{"formula": "NaBaHgBi", "sg": "F-43m", "case": "(110) surface, 14.1 Å film", "xc": "HSE06", "surface energy σ [J m⁻²]": 0.36}
{"formula": "Y3Ru2Au (110)", "sg": "P4/mmm", "case": "d_slab = 9.6 Å", "xc": "HSE06", "remark": "doubtful: it includes the strain energy of another functional's geometry", "surface energy σ [J m⁻²]": 1.52}
{"formula": "Sr4AuGa (110)", "sg": "P4/mmm", "case": "d_slab = 10.9 Å", "xc": "PBEsol", "surface energy σ [J m⁻²]": 0.51}
{"formula": "MgPt5Ag2 (100)", "sg": "I4/mmm", "case": "d_slab = 3.9 Å", "xc": "r2SCAN+SOC", "remark": "doubtful: it includes the strain energy of another functional's geometry", "surface energy σ [J m⁻²]": 1.76}
{"formula": "CaZnSn (110)", "sg": "F-43m", "case": "d_slab = 11.7 Å", "xc": "TM", "remark": "doubtful: it includes the strain energy of another functional's geometry", "surface energy σ [J m⁻²]": 1.00}
{"formula": "TiNi2Si3 (101)", "sg": "I4/mmm", "case": "d_slab = 11.0 Å", "xc": "r2SCAN", "surface energy σ [J m⁻²]": 1.98}
{"formula": "LaTlSSe (11-20)", "sg": "R3m", "case": "d_slab = 8.6 Å", "xc": "r2SCAN", "surface energy σ [J m⁻²]": 0.59}
{"formula": "Nb2WMo (110)", "sg": "F-43m", "case": "d_slab = 4.5 Å", "xc": "PBEsol", "surface energy σ [J m⁻²]": 2.81}
{"formula": "TlI3", "sg": "Pnma", "case": "(010) surface, 15.5 Å film", "xc": "PBEsol", "surface energy σ [J m⁻²]": 0.07}
{"formula": "ZrMn2B2", "sg": "I4/mmm", "case": "(100) surface, 8.4 Å film", "xc": "HISS", "remark": "doubtful: it includes the strain energy of another functional's geometry", "surface energy σ [J m⁻²]": 1.78}
{"formula": "Pb3SnS3Se (11-20)", "sg": "R3m", "case": "d_slab = 4.2 Å", "xc": "HISS+SOC", "remark": "doubtful: it includes the strain energy of another functional's geometry", "surface energy σ [J m⁻²]": 0.09}
{"formula": "Ir8In (100)", "sg": "I4/mmm", "case": "d_slab = 8.2 Å", "xc": "HSE06", "remark": "doubtful: it includes the strain energy of another functional's geometry", "surface energy σ [J m⁻²]": 3.04}
{"formula": "CaIr2GaSi (100)", "sg": "P4/nmm", "case": "d_slab = 6.2 Å", "xc": "SCAN+rVV10", "remark": "doubtful: it includes the strain energy of another functional's geometry", "surface energy σ [J m⁻²]": 1.87}
{"formula": "Pt4Pd3Sb (100)", "sg": "I4/mmm", "case": "d_slab = 4.0 Å", "xc": "PBEsol", "surface energy σ [J m⁻²]": 1.81}
{"formula": "La4YSn3", "sg": "I4/mcm", "case": "(101) surface, 11.1 Å film", "xc": "r2SCAN", "surface energy σ [J m⁻²]": 0.89}
{"formula": "MgSn2As2", "sg": "R-3m", "case": "(11-20) surface, 4.0 Å film", "xc": "r2SCAN", "surface energy σ [J m⁻²]": 0.50}
{"formula": "AuAg4Al (010)", "sg": "Cmmm", "case": "d_slab = 12.5 Å", "xc": "EAM (force field)", "surface energy σ [J m⁻²]": 0.87}
{"formula": "FeRh5Pt4 (110)", "sg": "P4/mmm", "case": "d_slab = 7.7 Å", "xc": "PBEsol", "remark": "not the ground state", "surface energy σ [J m⁻²]": 2.55}
{"formula": "MgHfN2 (10-10)", "sg": "R-3m", "case": "d_slab = 3.7 Å", "xc": "HSE06", "remark": "doubtful: it includes the strain energy of another functional's geometry", "surface energy σ [J m⁻²]": 2.18}
{"formula": "TaNb2Co9", "sg": "R-3m", "case": "(0001) surface, 12.3 Å film", "xc": "MACE-MPA-0 (machine-learned potential)", "surface energy σ [J m⁻²]": 2.25}
{"formula": "La3Pt2Si4 (001)", "sg": "C2/m", "case": "d_slab = 8.3 Å", "xc": "OFR2", "remark": "doubtful: it includes the strain energy of another functional's geometry", "surface energy σ [J m⁻²]": 1.21}
{"formula": "Cu6Zn5Al", "sg": "Cmmm", "case": "(010) surface, 12.6 Å film", "xc": "HSE06", "remark": "doubtful: it includes the strain energy of another functional's geometry", "surface energy σ [J m⁻²]": 1.22}
{"formula": "YAuO (100)", "sg": "P4/nmm", "case": "d_slab = 5.7 Å", "xc": "r2SCAN+rVV10", "surface energy σ [J m⁻²]": 1.32}
{"formula": "CeOsSi3", "sg": "I4mm", "case": "(100) surface, 12.5 Å film", "xc": "r2SCAN", "surface energy σ [J m⁻²]": 1.58}
{"formula": "Hf2Zr2VN5", "sg": "C2/m", "case": "(100) surface, 13.7 Å film", "xc": "PET-OMat-S (machine-learned potential)", "surface energy σ [J m⁻²]": 2.38}
{"formula": "Sr2Ni3 (100)", "sg": "Immm", "case": "d_slab = 6.3 Å", "xc": "r2SCAN", "surface energy σ [J m⁻²]": 0.91}
{"formula": "Nb5SiAs2 (100)", "sg": "I4/mcm", "case": "d_slab = 10.0 Å", "xc": "HSE06", "remark": "doubtful: it includes the strain energy of another functional's geometry", "surface energy σ [J m⁻²]": 2.05}
{"formula": "BaIr2Sn2 (010)", "sg": "Fddd", "case": "d_slab = 11.5 Å", "xc": "HSE06", "remark": "doubtful: it includes the strain energy of another functional's geometry", "surface energy σ [J m⁻²]": 1.02}
{"formula": "ZrCuGa", "sg": "Pnma", "case": "(100) surface, 12.9 Å film", "xc": "HISS", "remark": "doubtful: it includes the strain energy of another functional's geometry", "surface energy σ [J m⁻²]": 2.22}
{"formula": "Ir5Pt (010)", "sg": "Cmmm", "case": "d_slab = 5.8 Å", "xc": "PET-OMat-S (machine-learned potential)", "surface energy σ [J m⁻²]": 2.97}
{"formula": "MgSnGe2O6", "sg": "C2/c", "case": "(001) surface, 10.7 Å film", "xc": "HSE06", "surface energy σ [J m⁻²]": 0.72}
{"formula": "MgTaRh2 (100)", "sg": "I4/mmm", "case": "d_slab = 6.3 Å", "xc": "HISS", "remark": "doubtful: it includes the strain energy of another functional's geometry", "surface energy σ [J m⁻²]": 2.28}